[transition-state theory on r2SCAN+rVV10] α-cristobalite SiO2(101) with 4.9 single silanols per nm², reaction Ru(tmm)(CO)3 → Ru(tmm)(CO)2* + CO (Ru(tmm)(CO)3 = tricarbonyl(trimethylenemethane)ruthenium), 1.63 nm² cell, gas at 10 Pa (remark: this method missed its lab check on sticking probabilities; a lower path may exist): log10 of the net turnover frequency in s⁻¹ at 150 °C, neglecting competing reactions = -13.9, log10 of the net turnover frequency in s⁻¹ at 250 °C, neglecting competing reactions = -11.3, log10 of the net turnover frequency in s⁻¹ at 350 °C, neglecting competing reactions = -9.4, log10 of the net turnover frequency in s⁻¹ at 450 °C, neglecting competing reactions = -8.1
[transition-state theory on ωB97M-V//r2SCAN+rVV10] Si3N4 (amorphous, 4.3 F and 4.3 NH per nm² of surface), reaction Ru(dmbd)(CO)3 → RuC9H10O3* (in which the surface's Si-N bond parts; Ru(dmbd)(CO)3 = tricarbonyl(2,3-dimethylbutadiene)ruthenium), surface cell area 1.16 nm², p = 10 Pa (remark: r2SCAN+rVV10 missed its lab check on sticking probabilities; its edge-sharing tetrahedra may be unusually reactive; one patch of a glass that a learned potential made; the product can fall back, so it assumes a further step that takes 1 s; the slab has a lower form; with estimated vibrations): log10 of the net turnover frequency in s⁻¹ at 150 °C, neglecting competing reactions = -20.5, log10 of the net turnover frequency in s⁻¹ at 250 °C, neglecting competing reactions = -17.1, log10 of the net turnover frequency in s⁻¹ at 350 °C, neglecting competing reactions = -14.8, log10 of the net turnover frequency in s⁻¹ at 450 °C, neglecting competing reactions = -13.7
[transition-state theory on ωB97M-V//r2SCAN+rVV10] a-HfO2 (6.7 OH/nm²), reaction O-H* + ZrCp(NMe2)3 → O-Zr(C5H5)(NMe2)2* + HNMe2 (ZrCp(NMe2)3 = (cyclopentadienyl)tris(dimethylamido)zirconium) at a full inhibitor layer of butanethiol (bound by BuSH + OH* → C4H9S* + H2O; 3.3 per nm²), surface cell area 1.19 nm², p = 10 Pa (remark: not checked against measurements; a surface atom is drawn up, over an unknown barrier; from a constrained structure, not a true saddle; one patch of a glass that a learned potential made; with estimated vibrations): log10 of the net turnover frequency in s⁻¹ at 150 °C, neglecting competing reactions = -15.7, log10 of the net turnover frequency in s⁻¹ at 250 °C, neglecting competing reactions = -13.7, log10 of the net turnover frequency in s⁻¹ at 350 °C, neglecting competing reactions = -12.4
[transition-state theory on rev-vdW-DF2//r2SCAN+rVV10] TiN (100), bare, reaction Ru(tmm)(CO)3 → Ru(tmm)(CO)2* + CO* (Ru(tmm)(CO)3 = tricarbonyl(trimethylenemethane)ruthenium) at a full inhibitor layer of diethyl sulfide (bound by Et2S → C2H5S* + C2H5*; 2.2 per nm²), less one molecule per cell,, surface cell area 1.78 nm², p = 10 Pa (remark: not checked against measurements; from a constrained structure, not a true saddle; the product can fall back, so it assumes a further step that takes 1 s; with estimated vibrations): log10 of the net turnover frequency in s⁻¹ at 150 °C, neglecting competing reactions = -5.3, log10 of the net turnover frequency in s⁻¹ at 250 °C, neglecting competing reactions = -6.9, log10 of the net turnover frequency in s⁻¹ at 350 °C, neglecting competing reactions = -7.9